crystal & space group & functional & E_f [eV atom⁻¹] \\
\hline
Sr2TiTaO6 & P4/mmm & WC & -3.38 \\